[HSE] ordered Hf₀.₅Ti₀.₅Ag (space group No. 35): calculated band gap = 0.00 eV